First-principles data

4H-SiC, Si-site Os, ground-state configuration in each charge state by DD-r2SCAN (remark: not checked against measurements) -> P_min (q = 0), lowest principal value of the elastic dipole tensor P_ij (P > 0 for expansion) 8.9 eV, middle principal value of the elastic dipole tensor P_ij at q = 0 (positive = expands the crystal) 8.9 eV, P_1 in the 0 charge state (elastic dipole principal values ordered P_1 ≥ P_2 ≥ P_3, positive for dilatation of the crystal) 9.4 eV
sapphire (Al₂O₃), Si–O complex (Si_Al–Oᵢ), ground-state configuration in each charge state by DD-r2SCAN (remark: not checked against measurements) -> lowest principal elastic dipole moment at charge -3 and E_F = E_v (positive sign: defect expands the lattice) 5.5 eV, middle eigenvalue of the elastic dipole tensor, charge state -3, E_F at the valence band maximum (positive for lattice expansion) 49.2 eV, P_max(q = -3, E_F = E_VBM), largest eigenvalue of the elastic dipole tensor (positive = expansion) 55.1 eV
zinc-blende SiGe in F-43m, B on Ge's site next to a vacancy of Si, an ordered alloy, in its lowest form at each charge by DD-r2SCAN (remark: not checked against measurements) -> lowest principal elastic dipole moment at charge +1 and E_F = E_v (positive sign: defect expands the lattice) -14.9 eV, middle eigenvalue of the elastic dipole tensor, charge state +1, E_F at the valence band maximum (positive for lattice expansion) -14.9 eV, P_max(q = +1, E_F = E_VBM), largest eigenvalue of the elastic dipole tensor (positive = expansion) -0.5 eV
sinoite (Si₂N₂O), interstitial H, ground-state configuration in each charge state by HSE06 (remark: not checked against measurements) -> lowest principal elastic dipole moment at charge +1 and E_F = E_v (positive sign: defect expands the lattice) -4.4 eV, middle eigenvalue of the elastic dipole tensor, charge state +1, E_F at the valence band maximum (positive for lattice expansion) -2.9 eV, P_max(q = +1, E_F = E_VBM), largest eigenvalue of the elastic dipole tensor (positive = expansion) -1.8 eV
monoclinic ZrO₂, Zr-site Ru, ground-state configuration in each charge state by r²SCAN (remark: the supercell may bias an open shell's anisotropy; not checked against measurements) -> lowest principal elastic dipole moment at charge -1 and E_F = E_v (positive sign: defect expands the lattice) -6.4 eV, middle eigenvalue of the elastic dipole tensor, charge state -1, E_F at the valence band maximum (positive for lattice expansion) -0.6 eV, P_max(q = -1, E_F = E_VBM), largest eigenvalue of the elastic dipole tensor (positive = expansion) 3.2 eV
C in Fd-3m, Ge on C's site next to interstitial H, in its lowest form at each charge by HSE06 -> lowest principal elastic dipole moment at charge +1 and E_F = E_v (positive sign: defect expands the lattice) 36.5 eV, middle eigenvalue of the elastic dipole tensor, charge state +1, E_F at the valence band maximum (positive for lattice expansion) 37.1 eV, P_max(q = +1, E_F = E_VBM), largest eigenvalue of the elastic dipole tensor (positive = expansion) 56.4 eV
InGaZnO4 in P2/m, vacancy of Ga, with its cations ordered, in its lowest form at each charge by HSE06 (remark: a doubtful state; the supercell may bias an open shell's anisotropy; not checked against measurements) -> P_min (q = 0), lowest principal value of the elastic dipole tensor P_ij (P > 0 for expansion) 3.8 eV, middle principal value of the elastic dipole tensor P_ij at q = 0 (positive = expands the crystal) 9.8 eV, P_1 in the 0 charge state (elastic dipole principal values ordered P_1 ≥ P_2 ≥ P_3, positive for dilatation of the crystal) 10.1 eV
c-Si, N–C complex (N_Si–Cᵢ), ground-state configuration in each charge state by DD-r2SCAN -> P_min (q = 0), lowest principal value of the elastic dipole tensor P_ij (P > 0 for expansion) -23.9 eV, middle principal value of the elastic dipole tensor P_ij at q = 0 (positive = expands the crystal) -12.2 eV, P_1 in the 0 charge state (elastic dipole principal values ordered P_1 ≥ P_2 ≥ P_3, positive for dilatation of the crystal) -1.4 eV
HfSiO4 in I41/amd, P on Si's site next to interstitial H, in its lowest form at each charge by r²SCAN (remark: not checked against measurements) -> lowest principal elastic dipole moment at charge -2 and E_F = E_v (positive sign: defect expands the lattice) 3.1 eV, middle eigenvalue of the elastic dipole tensor, charge state -2, E_F at the valence band maximum (positive for lattice expansion) 8.9 eV, P_max(q = -2, E_F = E_VBM), largest eigenvalue of the elastic dipole tensor (positive = expansion) 25.0 eV
β-Ga₂O₃, Ga self-interstitial, ground-state configuration in each charge state by HSE06 (remark: not checked against measurements) -> lowest principal elastic dipole moment at charge +1 and E_F = E_v (positive sign: defect expands the lattice) 19.1 eV, middle eigenvalue of the elastic dipole tensor, charge state +1, E_F at the valence band maximum (positive for lattice expansion) 21.2 eV, P_max(q = +1, E_F = E_VBM), largest eigenvalue of the elastic dipole tensor (positive = expansion) 25.2 eV
alpha-quartz SiO₂ in P3₂21, H–H complex (Hᵢ–Hᵢ), ground-state configuration in each charge state by HSE06 (remark: not checked against measurements) -> P_min (q = 0), lowest principal value of the elastic dipole tensor P_ij (P > 0 for expansion) 0.7 eV, middle principal value of the elastic dipole tensor P_ij at q = 0 (positive = expands the crystal) 3.5 eV, P_1 in the 0 charge state (elastic dipole principal values ordered P_1 ≥ P_2 ≥ P_3, positive for dilatation of the crystal) 4.9 eV
HfZrO₄ in Pc, Ga–vacancy complex (Ga_Hf–Va_O), alloy with ordered site occupancies, energetically preferred defect structure taken separately for each charge by HSE06 (remark: not checked against measurements) -> lowest principal elastic dipole moment at charge +1 and E_F = E_v (positive sign: defect expands the lattice) -8.1 eV, middle eigenvalue of the elastic dipole tensor, charge state +1, E_F at the valence band maximum (positive for lattice expansion) -3.8 eV, P_max(q = +1, E_F = E_VBM), largest eigenvalue of the elastic dipole tensor (positive = expansion) -1.2 eV
θ-TaN in P-6m2, Ru on Ta's site by r²SCAN (remark: not checked against measurements) -> minimum principal component of the elastic dipole tensor (positive = expansive) -6.8 eV, intermediate eigenvalue of the elastic dipole tensor (positive for lattice expansion) -2.1 eV, elastic dipole tensor, max. principal value (> 0 for expansion) 5.4 eV
beta-Si₃N₄ in P6₃/m, C–O complex (C_N–O_N), ground-state configuration in each charge state by DD-r2SCAN (remark: the pair may not be bound; not checked against measurements) -> lowest principal elastic dipole moment at charge +2 and E_F = E_v (positive sign: defect expands the lattice) -13.3 eV, middle eigenvalue of the elastic dipole tensor, charge state +2, E_F at the valence band maximum (positive for lattice expansion) 7.2 eV, P_max(q = +2, E_F = E_VBM), largest eigenvalue of the elastic dipole tensor (positive = expansion) 7.2 eV
hcp Co in P63/mmc, Ru on Co's site next to a vacancy of Co, in the lowest form on its migration path by GGA-PBEsol (remark: a rival form or path lies close; the same calculation in RPBE missed its lab check) -> minimum principal component of the elastic dipole tensor (positive = expansive) -2.1 eV, intermediate eigenvalue of the elastic dipole tensor (positive for lattice expansion) -1.5 eV, elastic dipole tensor, max. principal value (> 0 for expansion) 0.8 eV
wurtzite GaN in P6₃mc, Ga-site Ta, ground-state configuration in each charge state by HSEsol (remark: not checked against measurements) -> lowest principal elastic dipole moment at charge +1 and E_F = E_v (positive sign: defect expands the lattice) 2.5 eV, middle eigenvalue of the elastic dipole tensor, charge state +1, E_F at the valence band maximum (positive for lattice expansion) 8.8 eV, P_max(q = +1, E_F = E_VBM), largest eigenvalue of the elastic dipole tensor (positive = expansion) 11.8 eV
diamond-cubic Ge in Fd3̄m, N substitutional, ground-state configuration in each charge state by HSE06 -> lowest principal elastic dipole moment at charge -1 and E_F = E_v (positive sign: defect expands the lattice) -15.5 eV, middle eigenvalue of the elastic dipole tensor, charge state -1, E_F at the valence band maximum (positive for lattice expansion) -15.5 eV, P_max(q = -1, E_F = E_VBM), largest eigenvalue of the elastic dipole tensor (positive = expansion) 4.0 eV
HfO2 in Pca21, N on O's site next to Ti on Hf's site, in its lowest form at each charge by HSE06 (remark: not checked against measurements) -> lowest principal elastic dipole moment at charge +3 and E_F = E_v (positive sign: defect expands the lattice) -4.6 eV, middle eigenvalue of the elastic dipole tensor, charge state +3, E_F at the valence band maximum (positive for lattice expansion) 0.2 eV, P_max(q = +3, E_F = E_VBM), largest eigenvalue of the elastic dipole tensor (positive = expansion) 9.8 eV
theta-CuAl2 in I4/mcm, Au on Cu's site by RPBE (remark: not checked against measurements) -> minimum principal component of the elastic dipole tensor (positive = expansive) 4.6 eV, intermediate eigenvalue of the elastic dipole tensor (positive for lattice expansion) 4.6 eV, elastic dipole tensor, max. principal value (> 0 for expansion) 6.6 eV
alpha-Ti, Ga substitutional by RPBE (remark: the same calculation in PBEsol missed its lab check) -> minimum principal component of the elastic dipole tensor (positive = expansive) -2.7 eV, intermediate eigenvalue of the elastic dipole tensor (positive for lattice expansion) -2.7 eV, elastic dipole tensor, max. principal value (> 0 for expansion) -1.5 eV
rutile SnO₂ in P4₂/mnm, Ga–vacancy complex (Ga_Sn–Va_O), ground-state configuration in each charge state by HSEsol (remark: the supercell may bias an open shell's anisotropy; not checked against measurements) -> lowest principal elastic dipole moment at charge +2 and E_F = E_v (positive sign: defect expands the lattice) -18.5 eV, middle eigenvalue of the elastic dipole tensor, charge state +2, E_F at the valence band maximum (positive for lattice expansion) -1.2 eV, P_max(q = +2, E_F = E_VBM), largest eigenvalue of the elastic dipole tensor (positive = expansion) 11.8 eV
ZnTe in F-43m, interstitial H, in the lowest form on its migration path by HSE06 (remark: a rival form or path lies close; not checked against measurements) -> lowest principal elastic dipole moment at charge +1 and E_F = E_v (positive sign: defect expands the lattice) 5.0 eV, middle eigenvalue of the elastic dipole tensor, charge state +1, E_F at the valence band maximum (positive for lattice expansion) 5.0 eV, P_max(q = +1, E_F = E_VBM), largest eigenvalue of the elastic dipole tensor (positive = expansion) 7.1 eV
rock salt MgO, Mg-site Pd, ground-state configuration in each charge state by DD-r2SCAN (remark: the supercell may bias an open shell's anisotropy; not checked against measurements) -> lowest principal elastic dipole moment at charge -1 and E_F = E_v (positive sign: defect expands the lattice) 9.1 eV, middle eigenvalue of the elastic dipole tensor, charge state -1, E_F at the valence band maximum (positive for lattice expansion) 9.1 eV, P_max(q = -1, E_F = E_VBM), largest eigenvalue of the elastic dipole tensor (positive = expansion) 17.4 eV
cubic BAs in F4̄3m, interstitial H, ground-state configuration in each charge state by r²SCAN (remark: not checked against measurements) -> lowest principal elastic dipole moment at charge -1 and E_F = E_v (positive sign: defect expands the lattice) 3.5 eV, middle eigenvalue of the elastic dipole tensor, charge state -1, E_F at the valence band maximum (positive for lattice expansion) 3.5 eV, P_max(q = -1, E_F = E_VBM), largest eigenvalue of the elastic dipole tensor (positive = expansion) 10.4 eV
hexagonal La2O3 in P-3m1, interstitial N, in the lowest form on its migration path by GGA-PBEsol (remark: not checked against measurements) -> lowest principal elastic dipole moment at charge -3 and E_F = E_v (positive sign: defect expands the lattice) 9.4 eV, middle eigenvalue of the elastic dipole tensor, charge state -3, E_F at the valence band maximum (positive for lattice expansion) 14.3 eV, P_max(q = -3, E_F = E_VBM), largest eigenvalue of the elastic dipole tensor (positive = expansion) 14.3 eV
wurtzite AlN in P63mc, Ti on Al's site next to interstitial H, in its lowest form at each charge by HSE06 (remark: not checked against measurements) -> lowest principal elastic dipole moment at charge -1 and E_F = E_v (positive sign: defect expands the lattice) 5.1 eV, middle eigenvalue of the elastic dipole tensor, charge state -1, E_F at the valence band maximum (positive for lattice expansion) 14.8 eV, P_max(q = -1, E_F = E_VBM), largest eigenvalue of the elastic dipole tensor (positive = expansion) 14.9 eV
anatase TiO₂, interstitial Mg, at the lowest point of the migration energy curve by GGA-PBEsol (remark: not checked against measurements) -> lowest principal elastic dipole moment at charge +2 and E_F = E_v (positive sign: defect expands the lattice) 6.1 eV, middle eigenvalue of the elastic dipole tensor, charge state +2, E_F at the valence band maximum (positive for lattice expansion) 9.2 eV, P_max(q = +2, E_F = E_VBM), largest eigenvalue of the elastic dipole tensor (positive = expansion) 17.8 eV
wurtzite ZnO, O self-interstitial, ground-state configuration in each charge state by HSEsol (remark: not checked against measurements) -> lowest principal elastic dipole moment at charge +1 and E_F = E_v (positive sign: defect expands the lattice) 11.5 eV, middle eigenvalue of the elastic dipole tensor, charge state +1, E_F at the valence band maximum (positive for lattice expansion) 13.3 eV, P_max(q = +1, E_F = E_VBM), largest eigenvalue of the elastic dipole tensor (positive = expansion) 15.9 eV
C54 TiSi2 in Fddd, Pd on Ti's site next to a vacancy of Ti, in the lowest form on its migration path by r²SCAN (remark: a rival form or path lies close; not checked against measurements) -> minimum principal component of the elastic dipole tensor (positive = expansive) -9.7 eV, intermediate eigenvalue of the elastic dipole tensor (positive for lattice expansion) -3.9 eV, elastic dipole tensor, max. principal value (> 0 for expansion) 0.4 eV